Calculated properties

Calculations on Ba2MgOsO6 (Fm-3m) with r2SCAN, for the best-conducting or the mean polarisation yield a lowest plasmon energy ħω_p (highest-conductivity or averaged polarization) of 0.83 eV.
With r2SCAN, for the best-conducting or the mean polarisation, we obtain for hexagonal LiPd (#187) (wavelength: 633, thickness: 10) a lowest plasmon energy ħω_p (highest-conductivity or averaged polarization) of 7.57 eV.
Calculations on tetragonal SrPd2Cd2 (#139) (wavelength: 633, thickness: 10) with r2SCAN, for the best-conducting or the mean polarisation yield a lowest plasmon energy ħω_p (highest-conductivity or averaged polarization) of 6.33 eV.
With PBEsol, for the best-conducting or the mean polarisation, we obtain for trigonal TiNbB2Cl2 (#156) (wavelength: 633, thickness: 10) a lowest plasmon energy ħω_p (highest-conductivity or averaged polarization) of 9.40 eV.
With r2SCAN+rVV10, for the best-conducting or the mean polarisation, we obtain for orthorhombic Pt2Al (#62) a lowest plasmon energy ħω_p (highest-conductivity or averaged polarization) of 22.75 eV.
With r2SCAN, for the best-conducting or the mean polarisation, we obtain for hexagonal CaPtB (#187) (remark: above a zero of ε1 at 3.93 eV that is too damped to count) a lowest plasmon energy ħω_p (highest-conductivity or averaged polarization) of 8.10 eV.
With PBE, for the best-conducting or the mean polarisation, we obtain for KSrTa2O6 (P4/mmm) (wavelength: 633, thickness: 10) a lowest plasmon energy ħω_p (highest-conductivity or averaged polarization) of 1.80 eV.
With r2SCAN, for the best-conducting or the mean polarisation, we obtain for orthorhombic Li2Pt2ZnGe2 (#25) (remark: above a zero of ε1 at 2.82 eV that is too damped to count) a lowest plasmon energy ħω_p (highest-conductivity or averaged polarization) of 15.33 eV.
With PBEsol, for the best-conducting or the mean polarisation, we obtain for tetragonal Tl2Ba2CuO6 (#139) (wavelength: 633, thickness: 200) a lowest plasmon energy ħω_p (highest-conductivity or averaged polarization) of 1.18 eV and a photon energy at which the imaginary part of the interband dielectric function reaches 1 (highest-conductivity polarization or polarization average) of 0.90 eV.
Calculations on orthorhombic NaAuSn (#62) with r2SCAN, for the best-conducting or the mean polarisation yield a lowest plasmon energy ħω_p (highest-conductivity or averaged polarization) of 10.83 eV.
With r2SCAN, for the best-conducting or the mean polarisation, we obtain for hexagonal CaTl2 (#194) (wavelength: 633, thickness: 10) a lowest plasmon energy ħω_p (highest-conductivity or averaged polarization) of 10.23 eV.
With r2SCAN, for the best-conducting or the mean polarisation, we obtain for monoclinic Tl4NbMoS4 (#6) (wavelength: 633, thickness: 10) a lowest plasmon energy ħω_p (highest-conductivity or averaged polarization) of 8.91 eV.
Calculations on tetragonal YSbTe4 (#129) (wavelength: 850, thickness: 10) with r2SCAN, for the best-conducting or the mean polarisation yield a lowest plasmon energy ħω_p (highest-conductivity or averaged polarization) of 17.28 eV.
Calculations on orthorhombic KNa4Sb4 (#71) with r2SCAN+rVV10, for the best-conducting or the mean polarisation yield a lowest plasmon energy ħω_p (highest-conductivity or averaged polarization) of 3.66 eV.
Calculations on hexagonal ordered YIn0.5Al1.5 (#194) with r2SCAN, for the best-conducting or the mean polarisation yield a lowest plasmon energy ħω_p (highest-conductivity or averaged polarization) of 13.87 eV.
With r2SCAN, for the best-conducting or the mean polarisation, we obtain for LiZn2 (I41/amd) a lowest plasmon energy ħω_p (highest-conductivity or averaged polarization) of 11.99 eV.
Calculations on KNa4Au (P4/mmm) with r2SCAN, for the best-conducting or the mean polarisation yield a lowest plasmon energy ħω_p (highest-conductivity or averaged polarization) of 6.03 eV.
With r2SCAN, for the best-conducting or the mean polarisation, we obtain for tetragonal CaPd2As2 (#139) a lowest plasmon energy ħω_p (highest-conductivity or averaged polarization) of 13.97 eV.
Calculations on rhombohedral InHfS2 (#166) (wavelength: 633, thickness: 10) with PBEsol, for the best-conducting or the mean polarisation yield a lowest plasmon energy ħω_p (highest-conductivity or averaged polarization) of 1.71 eV.
Calculations on orthorhombic YCoAlSi (#63) (wavelength: 633, thickness: 10) with PBEsol, for the best-conducting or the mean polarisation yield a lowest plasmon energy ħω_p (highest-conductivity or averaged polarization) of 15.83 eV.
Calculations on NaBaPt2P2 (P-6m2) (wavelength: 532, thickness: 10) with PBEsol, for the best-conducting or the mean polarisation (remark: above a zero of ε1 at 1.25 eV that is too damped to count) yield a lowest plasmon energy ħω_p (highest-conductivity or averaged polarization) of 12.21 eV.
With r2SCAN, for the best-conducting or the mean polarisation, we obtain for hexagonal CaAlB4 (#191) a lowest plasmon energy ħω_p (highest-conductivity or averaged polarization) of 18.87 eV.
With r2SCAN, for the best-conducting or the mean polarisation, we obtain for orthorhombic YPdIn2 (#63) a lowest plasmon energy ħω_p (highest-conductivity or averaged polarization) of 12.33 eV.
With r2SCAN, for the best-conducting or the mean polarisation, we obtain for tetragonal Y2Mg2Zn (#139) a lowest plasmon energy ħω_p (highest-conductivity or averaged polarization) of 12.05 eV.